First-principles data

Formula & Space group & Case & Functional & Remark & Relative change in volume ΔV/V0 [%] \\
\hline
MgGeSn4O6 & P4mm & at 4.5 GPa & rev-vdW-DF2 & - & -10.80 \\
h-WO3 & P6/mmm & at 1.5 GPa & PBEsol & - & -0.794 \\
Zn3InGaO6 & R3m & at 6 GPa & PBEsol & - & -3.411 \\
Sn2Rb2H5Br & P4/mmm & at 1 GPa & PBE & - & -5.565 \\
AlMoTi2C2 & P6_3mc & at 5 GPa & PBE & - & -2.571 \\
Sc2AlP3 & P-6m2 & at 7.5 GPa & r2SCAN & - & -6.379 \\
MoSTe & R3m & at 1 GPa & PBE+D3(BJ) & - & -1.732 \\
Al2YScO6 & R32 & at 3 GPa & PBEsol & - & -1.420 \\
Zr2Ag & I4/mmm & at 4.5 GPa & PBEsol & - & -3.762 \\
Ni3Fe & R-3m & at 9 GPa & PBEsol & - & -3.786 \\
Hg2Cd3Te5 & R3m & at 1 GPa & PBE & - & -2.656 \\
AlNbO4 & P-4m2 & at 5 GPa & PBE & - & -2.730 \\
InAuBa2Cl8 & P4mm & at 0.5 GPa & PBE+D3(BJ) & - & -2.520 \\
TiSn2SiO8 & P3m1 & at 2 GPa & PBEsol & - & -1.960 \\
rutile TaO2 & P42/mnm & at 9 GPa & PBEsol & - & -3.017 \\
Cr2HF & P-4m2 & at 6 GPa & PBE & not the ground state & -10.99 \\
Sn3S2Se4 & R3 & at 1.5 GPa & PBE+D3(BJ) & - & -4.232 \\
Mg2Li2CO & R3m & at 1.5 GPa & PBEsol & - & -1.855 \\
AlN & - & at 6 GPa & PBE & - & -2.893 \\
HgPbS2 & R3m & at 3 GPa & r2SCAN+D3(BJ) & - & -4.040 \\
BiO2 & P4_2/mnm & at 4 GPa & r2SCAN & - & -2.726 \\
ZrO2 & P42/nmc & at 4 GPa & PBE & - & -2.328 \\
BiSnSbS4 & I-4m2 & at 2 GPa & PBE & - & -3.554 \\
MoW2O9 & P4/mmm & at 6 GPa & PBE & - & -2.499 \\
Cu2La & P6/mmm & at 2 GPa & PBE & - & -2.899 \\
InCaNH2 & P-6m2 & at 3 GPa & rev-vdW-DF2 & - & -14.52 \\
SnSi2Ge3 & P3m1 & at 3 GPa & PBEsol & - & -3.986 \\
SnPb2Se3 & P-3m1 & at 2 GPa & PBE & - & -3.831 \\
shandite-type Ni3Sn2S2 & R-3m & at 15 GPa & PBEsol & - & -11.46 \\
Mg3PbS4 & R3m & at 3 GPa & PBEsol & - & -5.236 \\
PbVN2 & R-3m & at 4 GPa & PBEsol & - & -2.691 \\
ReMoS4 & P-3m1 & at 4 GPa & PBE+D3(BJ) & - & -5.909 \\